Al₃AsSb₂ (I4̄m2, tetragonal) (+3% [001] uniaxial strain, lateral dimensions fixed) was studied in RS-DDH, where its calculated band gap equals 1.3 eV.
Rb₂MnPbS₄ (I4̄2m, tetragonal) was studied in DFT-HSE06 (remark: not the ground state), where its calculated band gap equals 2.1 eV.
Within r²SCAN+rVV10+SOC, Pb₂Zn₃S₂Se₃ (R3m, rhombohedral) (constrained to the Hg₂Zn₃S₂Se₃ lattice) is found to have a calculated band gap of 0.7 eV.
BSiAsN₄ (R3, rhombohedral) (constrained to the BSiPN₄ lattice) was studied in MS0, where its calculated band gap equals 5.1 eV.
Within DFT-PBEsol, CsVBr₆ (C2/m, monoclinic) is found to have a calculated band gap of 0.2 eV.
Within DFT-HSE06, ZnC₄H₄SeS₃ (P1, triclinic) (under 2 GPa) is found to have a calculated band gap of 2.9 eV.
In5ScN6 (P31m) was studied in GW (G₀W₀@HSE06), where its calculated band gap equals 1.7 eV.
Sn₂GeSi (P4̄m2, tetragonal) (under biaxial strain of -0.5% in the (001) plane) was studied in DFT-HSE06, where its calculated band gap equals 0.6 eV.
Mo₂W₂Se₇S (Cm, monoclinic) (-1.5% uniaxial deformation along [001]) was studied in HSE06+D3(BJ), where its calculated band gap equals 1.4 eV.
kesterite Cu₂ZnSnSe₄ (I4̄, tetragonal) (-2% uniaxial deformation along [001]) was studied in DFT-HSE06, where its calculated band gap equals 0.7 eV. Experimentally, unstrained Cu2ZnSnSe4 (I-4) has a band gap of 1.0 eV (direct).
Within DFT-HSE06, Li₂CaMgBr₄Cl₂ (P1, triclinic) is found to have a calculated band gap of 5.9 eV.
Ba₄MgCdBi₄ (Cm, monoclinic) was studied in GLLB-SC, where its calculated band gap equals 0.6 eV.
BaMgPd₂Zn₂ (P3̄m1, trigonal) (under biaxial strain of -0.5% in the (112̄0) plane) was studied in DFT-HSE06, where its calculated band gap equals 0.0 eV.
Ba₂CaO₃ (Immm, orthorhombic) was studied in DFT-HSE06, where its calculated band gap equals 3.5 eV.
Within DFT-PBEsol, TiMoRu3Ir3 (P4mm) (on the lattice of TiMoRu3Ni3) is found to have a calculated band gap of 0.0 eV.
In3GaP3As (Cm) was studied in DFT-PBEsol, where its calculated band gap equals 0.3 eV.
SrLaLiSSe2 (Cmcm) was studied in vdW-DF-C09, where its calculated band gap equals 1.8 eV.
Cu₂MnZrS₄ (Fmm2, orthorhombic) was studied in BEEF-vdW, where its calculated band gap equals 1.2 eV.
BaB2HfO6 (R-3) (+1% uniaxial strain along [11-20]) was studied in rev-vdW-DF2, where its calculated band gap equals 4.8 eV.
Within DFT-r2SCAN, PbZn3Se2Te2 (Amm2) is found to have a calculated band gap of 1.2 eV.
Within DFT-HSE06, Sn₂GePb₇ (R3m, rhombohedral) is found to have a calculated band gap of 0.0 eV.
Within DFT-HSE06, tetragonal perovskite KNbO₃ is found to have a calculated band gap of 3.0 eV.
HfZr₂TiO₈ (I4̄2m, tetragonal) (under biaxial strain of +2% in the (001) plane) was studied in DFT (LDA), where its calculated band gap equals 3.3 eV.
Cd₈S₆TeSe (Pm, monoclinic) was studied in DFT-PBEsol, where its calculated band gap equals 0.9 eV.
Within DFT-HSE06, Hf₂P₂Se (P3̄m1, trigonal) is found to have a calculated band gap of 0.6 eV.
Within HISS, Ti2Bi (I4/mmm) (+3% biaxial strain in the (100) plane) is found to have a calculated band gap of 0.0 eV.
Sb₄AsPS₄ (Cm, monoclinic) was studied in HSE06+D3(BJ), where its calculated band gap equals 0.4 eV.
InAl₃P₄ (P4̄m2, tetragonal) (under 0.5 GPa) was studied in GW (G₀W₀@HSE06), where its calculated band gap equals 2.5 eV.
CaRu₃B₂ (P6/mmm, hexagonal) was studied in PBEsol+DMFT, where its calculated band gap equals 0.0 eV.
Within GW (G₀W₀@HSE06), AlN (F4̄3m, cubic) (-1.5% uniaxial deformation along [111]) is found to have a calculated band gap of 5.3 eV. Experiment gives unstrained AlN (zincblende, F-43m) a band gap of 5.34 eV.
RbTlCuAuI₄ (C2, monoclinic) (+1% [100] uniaxial strain, lateral dimensions fixed) was studied in HSE12s, where its calculated band gap equals 3.8 eV.
Ba₂SrMg₂Bi₄ (C2/m, monoclinic) was studied in r²SCAN+rVV10, where its calculated band gap equals 0.0 eV.